Calculated properties

| compound | symmetry | system | theory | remark | result |
|---|---|---|---|---|---|
| YbCuSb | P63/mmc | Pd substituting for Cu, 1 in 8 | BEEF-vdW | doubtful | D(E) averaged from about 0.4 eV below to about 0.4 eV above EF 0.201 states/eV per atom |
| HfSiC2 | P-4m2 | Sb substituting for Si, 1 in 8 | DFT-PBEsol | - | substitution energy E_sub 2.1 eV |
| Ca3Au9Sn2 | C2/m | (001) surface, 13.4 Å film | DFT-HSE06 | - | calculated energy gap 0.0 eV |
| CsH2N | - | film, in (110) orientation,, thickness t ≈ 10 Å (ordered-cell indices) | DFT-r2SCAN | - | electron affinity χ 0.6 eV |
| Rb2VCl3F | Immm | (100) surface, 6.3 Å film | DFT-HSE06 | not the ground state | mean nearest-neighbor separation 2.595 Å; slab thickness between the outermost nuclei 4.663 Å; minimum interatomic distance 2.011 Å |
| NaLa2TlSeS3 | Pm | - | DFT-PBEsol | - | polycrystalline longitudinal elastic wave velocity vl 3.698 km s⁻¹; transverse elastic wave velocity in the polycrystal 2.045 km s⁻¹; Debye temperature ΘD from the average sound velocity 224.6 K |
| Pt6SnTi | No. 123 | neutral antisite Pt on the Sn sublattice, 32-atom simulation cell | DFT-r2SCAN | - | D(E) averaged from about 0.4 eV below to about 0.4 eV above EF 0.550 states/eV per atom |
| Ag8Au | No. 139 | (100) surface plane, 12.9 Å thick film | vdW-DF | doubtful | D(E) averaged from about 0.2 eV below to about 0.2 eV above EF 0.257 states/eV per atom |
| Ag5AuGe2 | No. 38 | - | PET-MAD-S 1.6 (machine-learned potential) | - | ΔEf 0.1 eV atom⁻¹ |
| Ge2Sc3 | No. 148 | - | HISS | - | D(E) averaged from about 0.4 eV below to about 0.4 eV above EF 0.412 states/eV per atom |
| CuMgPdZr | No. 216 | (110) surface plane, 6.8 Å thick film | optB88-vdW | doubtful | D(E) averaged from about 0.2 eV below to about 0.2 eV above EF 0.636 states/eV per atom |
| Co2Ge2Pd | No. 127 | (100) surface plane, 6.8 Å thick film | DFT (LDA) | - | D(E) averaged from about 0.2 eV below to about 0.2 eV above EF 0.946 states/eV per atom; degree of spin polarisation around EF -40.37 %; maximum local spin moment 1.261 Bohr magnetons |
| YFBr2 | P63/mmc | sheet, 2 layers | DFT (LDA) | - | energy of cleavage 0.2 J/m² |
| C4Ta4Ti | No. 87 | - | LAK | - | D(E) averaged from about 0.4 eV below to about 0.4 eV above EF 0.372 states/eV per atom |
| NaCl-type sodium hydride | - | neutral H vacancy, 54-atom simulation cell | DFT-r2SCAN | - | total spin moment ms of the cell 1 Bohr magnetons; maximum local spin moment 0.015 Bohr magnetons |
| Cs2NaWF6 | Fm-3m | neutral Na interstitial, 30-atom cell | DFT-PBEsol | doubtful: the average over energy may be far from the value at the Fermi level itself, and can even change the other way | D(E) averaged from about 0.4 eV below to about 0.4 eV above EF 0.791 states/eV per atom |
| IrPt8 | No. 139 | - | DFT-HSE06 | - | D(E) averaged from about 0.2 eV below to about 0.2 eV above EF 1.308 states/eV per atom |
| MgLa3Al2 | P4/mmm | Ni substituting for Al, 1 in 8 | DFT-r2SCAN | - | substitution energy E_sub 0.5 eV |
| ordered AlP0.5As0.5 | No. 29 | (100) surface plane, 6.8 Å thick film | PET-OMat-S (machine-learned potential) | - | surface formation energy 0.3 J/m² |
| ordered SrZn2In0.5Al1.5 | No. 115 | neutral Zn vacancy (site 2 of 3), 30-atom simulation cell | DFT-HSE06 | - | D(E) averaged from about 0.4 eV below to about 0.4 eV above EF 0.348 states/eV per atom |
| Mg2RhZr | No. 139 | - | DFT-HSE06 | - | D(E) averaged from about 0.2 eV below to about 0.2 eV above EF 0.418 states/eV per atom |
| Ca2Pt4Sn3Zn | No. 21 | - | BEEF-vdW | - | D(E) averaged from about 0.4 eV below to about 0.4 eV above EF 0.507 states/eV per atom |
| Be2CsI5 | No. 5 | neutral I vacancy (site 2 of 3), 32-atom simulation cell | DD-r2SCANH | - | calculated ε(lowest unoccupied) − ε(highest occupied) 2.941 eV; total spin moment ms of the cell 1 Bohr magnetons; maximum local spin moment 0.319 Bohr magnetons |
| Ba2NSbZn | No. 11 | - | optB88-vdW | - | average electron effective mass 0.70 m_e |